crystal, system, method, remark, result
a-In–Ga–Zn–O with cation ratio In:Ga:Zn = 2:3:1, "O atom (bonded to 2 Ga and 1 Zn; 3.26 Å from the defect) at an O vacancy holding two H (charge +2; as one H on metal and a hydroxyl; the missing O was bonded to 2 In and 1 Ga; nearest metals Ga at 1.8 Å, In at 2.1 Å, In at 2.5 Å, Ga at 2.9 Å and Zn at 3.1 Å)", DFT (r2SCAN), such values missed their lab check; a learned potential made the glass, ¹⁷O quadrupole coupling C_Q (eQV_zz/h) 5.65 MHz; η (EFG) 0.31
amorphous In-Ga-Zn oxide (In:Ga:Zn = 2:1:1), "O atom (bonded to 1 In and 2 Zn; 3.44 Å from the defect) at an O vacancy with one H 3.1 Å away (charge -1; as H on metal; the missing O was bonded to 1 Ga and 2 Zn; the metals nearest to the vacant site are Zn at 1.6 Å, Ga at 1.6 Å, Zn at 2.2 Å, Zn at 2.6 Å and In at 3.3 Å)", DFT (r2SCAN), "such values missed their lab check; a learned potential made the glass; the structure isn't a minimum in HSE06; it may ionize in a larger cell; metals trap two of the electrons, and in HSE06 such forms are almost never as stable as charge +1", ¹⁷O quadrupole coupling C_Q (eQV_zz/h) 4.65 MHz; η (EFG) 0.52
amorphous In-Zn oxide (In:Zn = 2:1), "O atom (bonded to 4 In at 2.08 to 2.29 Å), defect-free, quenched sample 3", r2SCAN with semicore states, such values missed their lab check; a learned potential made the glass, ¹⁷O quadrupole coupling C_Q (eQV_zz/h) 2.63 MHz
In-Zn-O in the amorphous phase (In:Zn at. ratio 1:5), "O atom (bonded to 4 Zn; 3.80 Å from the defect) at interstitial H (charge +1; as a hydroxyl; nearest metals Zn at 2.4 Å, Zn at 2.4 Å, Zn at 2.5 Å, In at 2.7 Å and Zn at 2.7 Å)", DFT (r2SCAN), "such values missed their lab check; a learned potential made the glass; the sign means little, as η is near 1", ¹⁷O quadrupole coupling C_Q (eQV_zz/h) -1.22 MHz; η (EFG) 0.99
In-Zn-O in the amorphous phase (In:Zn at. ratio 1:2), "O atom (bonded to 4 Zn; 3.94 Å from the defect) at interstitial H (charge +1; as a hydroxyl; nearest metals Zn at 2.4 Å, Zn at 2.4 Å, Zn at 2.5 Å, Zn at 2.6 Å and In at 2.8 Å)", DFT (r2SCAN), such values missed their lab check; a learned potential made the glass, ¹⁷O quadrupole coupling C_Q (eQV_zz/h) -1.88 MHz; η (EFG) 0.58
In-Ga-O in the amorphous phase (In:Ga at. ratio 1:2), "O atom (bonded to 2 In and 2 Ga at 1.91 to 2.27 Å), no defects, quench #7", LAK on r2SCAN geometries, such values missed their lab check; a learned potential made the glass, ¹⁷O quadrupole coupling C_Q (eQV_zz/h) -3.23 MHz
In-Ga-O in the amorphous phase (In:Ga at. ratio 2:1), "O atom (bonded to 3 In and 1 Ga; 2.29 Å from the defect) at an O vacancy with one H 2.8 Å away (charge -1; as H on metal; the missing O was bonded to 2 In and 2 Ga; the metals nearest to the vacant site are In at 1.8 Å, Ga at 1.9 Å, In at 2.2 Å, Ga at 2.5 Å and Ga at 3.6 Å)", DFT (r2SCAN), "such values missed their lab check; a learned potential made the glass; metals trap two of the electrons, and in HSE06 such forms are almost never as stable as charge +1; includes a lasting rearrangement of the glass; the sign means little, as η is near 1", ¹⁷O quadrupole coupling C_Q (eQV_zz/h) 3.93 MHz; η (EFG) 0.90
a-In–Ga–Zn–O with cation ratio In:Ga:Zn = 2:1:3, "O atom (bonded to 2 Ga and 1 Zn; 3.94 Å from the defect) at an O vacancy holding one H (charge -1; as H on metal; the missing O was bonded to 1 Ga and 3 Zn; nearest metals Ga at 1.8 Å, Zn at 1.9 Å, Zn at 2.5 Å, Zn at 2.9 Å and Zn at 3.3 Å)", DFT (r2SCAN), "such values missed their lab check; a learned potential made the glass; it may ionize in a larger cell; metals trap two of the electrons, and in HSE06 such forms are almost never as stable as charge +1", ¹⁷O quadrupole coupling C_Q (eQV_zz/h) 4.66 MHz; η (EFG) 0.55
amorphous In-Ga-Zn oxide (In:Ga:Zn = 5:1:6), "O atom (bonded to 1 In and 2 Zn at 1.88 to 2.12 Å), defect-free, quenched sample 6", LAK on r2SCAN geometries, such values missed their lab check; a learned potential made the glass, ¹⁷O quadrupole coupling C_Q (eQV_zz/h) 3.24 MHz
a-In–Ga–Zn–O with cation ratio In:Ga:Zn = 1:4:1, "O atom (bonded to 1 In, 2 Ga and 1 Zn; 2.57 Å from the defect) at an O vacancy (charge 0; the missing O was bonded to 1 In, 2 Ga and 1 Zn; nearest metals Ga at 1.5 Å, Zn at 1.7 Å, Ga at 2.3 Å, In at 2.3 Å and Ga at 3.5 Å)", DFT (r2SCAN), such values missed their lab check; a learned potential made the glass, ¹⁷O quadrupole coupling C_Q (eQV_zz/h) -3.00 MHz; η (EFG) 0.21
Ga-Zn-O in the amorphous phase (Ga:Zn at. ratio 1:5), "O atom (neighbours Zn at 1.97 Å (which has 4 O), Zn at 2.00 Å (3 O), Zn at 2.06 Å (4 O), Zn at 2.16 Å (4 O); 1.76 Å from the defect) at an O vacancy holding one H (charge -1; as H on metal; the missing O was bonded to 1 Ga and 3 Zn; nearest metals Ga at 1.7 Å, Zn at 1.8 Å, Zn at 2.3 Å, Zn at 2.6 Å and Zn at 3.1 Å)", DFT (r2SCAN), "such values missed their lab check; a learned potential made the glass; it may ionize in a larger cell; metals trap two of the electrons, and in HSE06 such forms are almost never as stable as charge +1; the sign means little, as η is near 1", ¹⁷O quadrupole coupling C_Q (eQV_zz/h) 1.55 MHz; η (EFG) 0.97
In-Ga-O in the amorphous phase (In:Ga at. ratio 1:1), "O atom (bonded to 1 In and 2 Ga; 3.61 Å from the defect) at interstitial H (charge -1; as a hydroxyl; nearest metals Ga at 2.3 Å, Ga at 2.5 Å, In at 2.5 Å, In at 3.2 Å and In at 3.2 Å)", HSE06 on r2SCAN geometries, "such values missed their lab check; a learned potential made the glass; metals trap two of the electrons, and in HSE06 such forms are almost never as stable as charge +1; includes a lasting rearrangement of the glass", ¹⁷O quadrupole coupling C_Q (eQV_zz/h) 5.59 MHz
In-Ga-O in the amorphous phase (In:Ga at. ratio 1:5), "O atom (bonded to 4 Ga at 1.89 to 2.28 Å), no defects, quench #4", r2SCAN with semicore states, such values missed their lab check; a learned potential made the glass, ¹⁷O quadrupole coupling C_Q (eQV_zz/h) -3.32 MHz
amorphous Ga-Zn oxide (Ga:Zn = 2:1), "O atom (bonded to 2 Ga and 1 Zn; 3.50 Å from the defect) at an O vacancy holding one H (charge +1; as H on metal; the missing O was bonded to 2 Ga and 2 Zn; nearest metals Ga at 1.7 Å, Ga at 2.2 Å, Zn at 2.5 Å, Zn at 2.5 Å and Zn at 2.9 Å)", DFT (r2SCAN), such values missed their lab check; a learned potential made the glass, ¹⁷O quadrupole coupling C_Q (eQV_zz/h) 4.19 MHz; η (EFG) 0.18
amorphous Ga-Zn oxide (Ga:Zn = 5:1), "O atom (bonded to 2 Ga and 1 Zn; 2.99 Å from the defect) at an O vacancy holding one H (charge -1; as H on metal; the missing O was bonded to 3 Ga; nearest metals Ga at 1.9 Å, Ga at 2.0 Å, Ga at 2.5 Å, Ga at 2.9 Å and Zn at 3.0 Å)", DFT (r2SCAN), "such values missed their lab check; a learned potential made the glass; metals trap two of the electrons; includes a lasting rearrangement of the glass; the sign means little, as η is near 1", ¹⁷O quadrupole coupling C_Q (eQV_zz/h) 4.62 MHz; η (EFG) 0.98
a-In–Ga–Zn–O with cation ratio In:Ga:Zn = 1:2:1, "O atom (bonded to 2 Ga and 1 Zn; 3.62 Å from the defect) at an O vacancy holding one H (charge -1; as H on metal; the missing O was bonded to 1 In, 1 Ga and 1 Zn; nearest metals Ga at 1.6 Å, Zn at 1.7 Å, In at 2.5 Å, Zn at 3.2 Å and Ga at 3.2 Å)", LAK on r2SCAN geometries, "such values missed their lab check; a learned potential made the glass; metals trap two of the electrons, and in HSE06 such forms are almost never as stable as charge +1", ¹⁷O quadrupole coupling C_Q (eQV_zz/h) 5.19 MHz